DFT results

According to r2SCAN+U, FeTl₂KF₆ [C2/m] has a formation enthalpy of -2.49 eV per atom.
At the DFT (PBE) level, Pd₈Se [Cmmm] shows a formation enthalpy of -0.07 eV per atom.